First-principles data

GGA-PBEsol run on layered hexagonal (held flat) Al0.67Sc0.33N with Zn on 2.08% of the cation sites and Hf on 2.08% of the cation sites, stress-free, one quasi-random Al30Sc16HfZnN48 cell (remark: not checked against measurements) finished: lattice constant a = 3.444 Å, c-axis length = 4.295 Å
HSE run on polar orthorhombic (Pca21) Hf0.5Zr0.5O2 with Sr on 6.25% of the cation sites and W on 6.25% of the cation sites, zero pressure, one Hf14Zr14Sr2W2O64 SQS (remark: not checked against measurements) finished: lattice constant a = 5.282 Å, b = 5.077 Å, c-axis length = 5.104 Å
GGA-PBEsol run on NaCl-type MgO with 2 Ti on Mg sites and 2 vacant Mg sites in 16 formula units, most favorable arrangement found, cell and ions relaxed, space group C2/m, referred to pseudo-cubic axes a ≤ b ≤ c (remark: not checked against measurements) finished: a = 4.196 Å, lattice constant b = 4.196 Å, cell length c = 4.254 Å, volume per f.u. = 18.72 Å3, max. cell-angle deviation from 90° = 0.9 degrees
GGA-PBEsol run on planar-constrained hexagonal h-Al0.75Sc0.25N with 8.33% of the cations replaced by Mg and 8.33% by Ti, zero pressure, one Al28Sc12Ti4Mg4N48 SQS (remark: not checked against measurements) finished: lattice constant a = 3.434 Å, c-axis length = 4.269 Å
r²SCAN+rVV10 run on layered hexagonal (held flat) AlN with Be on 25% of the cation sites and Ge on 25% of the cation sites, stress-free, one quasi-random Al24Be12Ge12N48 cell (remark: not checked against measurements) finished: lattice constant a = 3.172 Å, c-axis length = 4.400 Å
r²SCAN+rVV10 run on polar orthorhombic (Pca21) HfO2 with Sc on 3.12% of the cation sites and V on 3.12% of the cation sites, stress-free, one quasi-random Hf30ScVO64 cell (remark: not checked against measurements) finished: lattice constant a = 5.241 Å, b = 5.008 Å, c-axis length = 5.039 Å
DFT-LDA run on zinc blende AlN co-doped with 25% Mg and 8.33% W on the cation sites, zero pressure, one Al32Mg12W4N48 SQS (remark: not checked against measurements) finished: lattice constant a = 4.453 Å
GGA-PBEsol run on Ruddlesden-Popper Sr4Ti3O10 with 2 La_Sr + 2 Sc_Ti in a supercell of 2 formula units, lowest-energy ordering found, stress-free, space group P1, RP reference cell with a ≤ b (remark: not checked against measurements; the Ruddlesden-Popper cell can't hold tilts that may lower it) finished: a = 3.914 Å, lattice constant b = 3.923 Å, cell length c = 28.441 Å, volume per f.u. = 218.34 Å3, avg. ∠M–X–M (X = anion linking MX₆ octahedra) = 163.2 degrees, max. cell-angle deviation from 90° = 0.3 degrees